First-principles data

monoclinic ordered Sc0.125Al0.875N [#8], Sr substitutional on Al (Sr_Al), an ordered alloy, on the 2a site with 4 N neighbours at a mean 1.91 Å; DFT-r2SCAN; distance from the Sr atom to its nearest neighbour, N (charge 0): 2.30 Å; displacement of the Sr atom from the lattice site (charge 0): 0.16 Å; distance from the Sr atom to its nearest neighbour, N (charge -1): 2.31 Å; displacement of the Sr atom from the lattice site (charge -1): 0.05 Å